Simulation summary

When C19H30I2N5Rh (P1, no. 1) is calculated with r²SCAN+rVV10 shifted to the HSE06 gap, the energy at which direct absorption first reaches 1 per micrometre is 4.39 eV, the calculated energy difference ΔE (absorption onset minus band gap) is 0.01 eV, the energy at which direct absorption first reaches 10 per micrometre is 4.87 eV, the α_direct at λ = 589 nm is 0.00 per μm and the limiting efficiency of a 0.5-micrometre-thick solar cell based on the direct absorption spectrum is 0.0 %. We ran r²SCAN+rVV10 shifted to the HSE06 gap on C11H11FN2O (P2_1, no. 4) and found that its energy at which direct absorption first reaches 1 per micrometre is 5.04 eV, its calculated energy difference ΔE (absorption onset minus band gap) is 0.07 eV, its energy at which direct absorption first reaches 10 per micrometre is 5.28 eV, its α_direct at λ = 589 nm is 0.00 per μm and its limiting efficiency of a 0.5-micrometre-thick solar cell based on the direct absorption spectrum is 0.0 %. When At1 Br2 La1 (P2_1/m, no. 11) is calculated with r²SCAN shifted to the HSE06 gap + spin-orbit coupling, the energy at which direct absorption first reaches 1 per micrometre is 2.92 eV, the calculated energy difference ΔE (absorption onset minus band gap) is 0.11 eV, the energy at which direct absorption first reaches 10 per micrometre is 3.54 eV, the α_direct at λ = 589 nm is 0.00 per μm and the limiting efficiency of a 0.5-micrometre-thick solar cell based on the direct absorption spectrum is 5.6 %. When Br4 In1 Rb1 Zn1 (P2_1/m, no. 11) is calculated with r²SCAN+rVV10 shifted to the HSE06 gap, the energy at which direct absorption first reaches 1 per micrometre is 4.26 eV, the calculated energy difference ΔE (absorption onset minus band gap) is 0.29 eV, the energy at which direct absorption first reaches 10 per micrometre is 4.47 eV, the α_direct at λ = 589 nm is 0.00 per μm and the limiting efficiency of a 0.5-micrometre-thick solar cell based on the direct absorption spectrum is 0.0 %. We ran r²SCAN+U shifted to the HSE06 gap on KFeGe2O6 (C2/c) and found that its energy at which direct absorption first reaches 1 per micrometre is 4.26 eV, its calculated energy difference ΔE (absorption onset minus band gap) is 0.06 eV, its energy at which direct absorption first reaches 10 per micrometre is 4.46 eV, its α_direct at λ = 589 nm is 0.00 per μm and its limiting efficiency of a 0.5-micrometre-thick solar cell based on the direct absorption spectrum is 0.0 %. We ran r²SCAN+rVV10 shifted to the HSE06 gap on Cs3OsN3 (P63/m) and found that its energy at which direct absorption first reaches 1 per micrometre is 3.44 eV, its calculated energy difference ΔE (absorption onset minus band gap) is 0.22 eV, its energy at which direct absorption first reaches 10 per micrometre is 4.62 eV, its α_direct at λ = 589 nm is 0.00 per μm and its limiting efficiency of a 0.5-micrometre-thick solar cell based on the direct absorption spectrum is 1.3 %. We ran r²SCAN+rVV10 shifted to the HSE06 gap on C8H12N2NiO4S2 (P2_1, no. 4) and found that its energy at which direct absorption first reaches 1 per micrometre is 5.29 eV, its calculated energy difference ΔE (absorption onset minus band gap) is 0.28 eV, its energy at which direct absorption first reaches 10 per micrometre is 6.24 eV, its α_direct at λ = 589 nm is 0.00 per μm and its limiting efficiency of a 0.5-micrometre-thick solar cell based on the direct absorption spectrum is 0.0 %. When F5 Fe1 Mg1 (P2_1/c, no. 14) is calculated with r²SCAN+U shifted to the HSE06 gap, the energy at which direct absorption first reaches 1 per micrometre is 5.18 eV, the calculated energy difference ΔE (absorption onset minus band gap) is 0.03 eV, the energy at which direct absorption first reaches 10 per micrometre is 5.86 eV, the α_direct at λ = 589 nm is 0.00 per μm and the limiting efficiency of a 0.5-micrometre-thick solar cell based on the direct absorption spectrum is 0.0 %. We ran r²SCAN shifted to the HSE06 gap on O6 Re1 Sb1 (P2_1/m, no. 11) and found that its energy at which direct absorption first reaches 1 per micrometre is 3.08 eV, its calculated energy difference ΔE (absorption onset minus band gap) is 0.13 eV, its energy at which direct absorption first reaches 10 per micrometre is 3.48 eV, its α_direct at λ = 589 nm is 0.00 per μm and its limiting efficiency of a 0.5-micrometre-thick solar cell based on the direct absorption spectrum is 3.6 %. When La2 O4 Sr1 (Cmcm, no. 63) is calculated with r²SCAN shifted to the HSE06 gap, the energy at which direct absorption first reaches 1 per micrometre is 4.60 eV, the calculated energy difference ΔE (absorption onset minus band gap) is 0.55 eV, the energy at which direct absorption first reaches 10 per micrometre is 5.79 eV, the α_direct at λ = 589 nm is 0.00 per μm and the limiting efficiency of a 0.5-micrometre-thick solar cell based on the direct absorption spectrum is 0.0 %. We ran r²SCAN+U shifted to the HSE06 gap on ilmenite-type manganese metagermanate and found that its energy at which direct absorption first reaches 1 per micrometre is 4.23 eV, its calculated energy difference ΔE (absorption onset minus band gap) is 0.67 eV, its energy at which direct absorption first reaches 10 per micrometre is 5.58 eV, its α_direct at λ = 589 nm is 0.00 per μm and its limiting efficiency of a 0.5-micrometre-thick solar cell based on the direct absorption spectrum is 0.2 %. When Nb1 O6 Sc1 Sr2 (C2/m, no. 12) is calculated with r²SCAN shifted to the HSE06 gap, the energy at which direct absorption first reaches 1 per micrometre is 4.77 eV, the calculated energy difference ΔE (absorption onset minus band gap) is 0.27 eV, the energy at which direct absorption first reaches 10 per micrometre is 5.01 eV, the α_direct at λ = 589 nm is 0.00 per μm and the limiting efficiency of a 0.5-micrometre-thick solar cell based on the direct absorption spectrum is 0.0 %.